Calculated properties

DFT-r2SCAN gives Al$_{5}$Ga$_{12}$Zn$_{2}$ [C2/m] a ΔH$_{f}$ of 0.13 eV/atom. DFT-r2SCAN gives Y$_{6}$As$_{2}$PS$_{3}$ [C2/m] a cell volume per atom of 22.7 Å³/atom. DFT-r2SCAN gives Y2CuAu3 [P4mm] a d$_{NN}$(Y–Au) of 2.87 Å, a d$_{NN}$(Cu–Au) of 2.91 Å and a d$_{NN}$(Y–Cu) of 2.91 Å. DFT-r2SCAN predicts that Au$_{4}$La$_{3}$Ca$_{3}$ [Amm2] has a Ca 3d partial density of states at the Fermi level per eV per Ca atom of 0.49, a La 5d partial density of states at the Fermi level per eV per La atom of 1.57, a La 4f partial density of states at the Fermi level per eV per La atom of 0.15 and an Au 5d partial density of states at the Fermi level per eV per Au atom of 0.060. DFT-r2SCAN predicts that NbY$_{3}$O$_{7}$ [P$\bar{1}$] has a mean Bader atomic volume of yttrium of 12.5 Å3, a mean Bader atomic volume of niobium of 8.9 Å3 and a mean Bader atomic volume of oxygen of 14.2 Å3. r²SCAN+U predicts that NbTiCoO$_{6}$ [P4$_{2}$nm] has a Co 3d electron count per atom (filled states) of 7.1, a band center ε_3d − E$_{VBM}$ of occupied Co states of -2.33 eV, a Ti 3d electron count per atom (filled states) of 1.8, a band center ε_3d − E$_{VBM}$ of occupied Ti states of -3.66 eV, a Nb 4d electron count per atom (filled states) of 2.4 and a band center ε_4d − E$_{VBM}$ of occupied Nb states of -4.24 eV. DFT-r2SCAN predicts that Au$_{4}$NiMg$_{2}$ [I4/mmm] has a total DOS at the Fermi energy calculated with SOC of 0.31 per eV per atom. DFT-r2SCAN predicts that RbTlBeF4 [P21/m] has a hole effective mass along the b axis of 1.7 mₑ, a hole effective mass at 4° from the a* axis of 7.5 mₑ and an effective mass of holes at 4° to the c-axis of 29 mₑ. r²SCAN+rVV10 gives AuSrBaP [F$\bar{4}$3m] a first-order pressure coefficient of the electronic gap of -8.2 meV/GPa, a calculated hydrostatic deformation potential of the gap (dE_g/dlnV) of 0.39 eV, a calculated direct-gap volume deformation potential a$_{V}$ of 0.53 eV and a bulk modulus of 47.2 GPa. DFT-r2SCAN gives V2Cr3 [I4/mmm] a lightness in the CIE L*a*b* color space of 79, a colour parameter a* of -2, a colour coordinate b* of -1 and a C* value in CIELAB color space of 2. DFT-r2SCAN gives RuNi$_{3}$Y$_{4}$ [P4/mmm] a density of states at the Fermi level of 0.48 per eV per atom. r²SCAN+rVV10 predicts that C11H11F2NO3 [P21] has an electric field gradient (EFG) V$_{zz}$ at nitrogen nuclei of -7.13 ×10²¹ V/m², an asymmetry parameter η of the N EFG tensor of 0.43, an absolute value of eQV_zz/h at the nitrogen nucleus of 3.52 MHz and a highest NQR transition frequency for N of 3.02 MHz.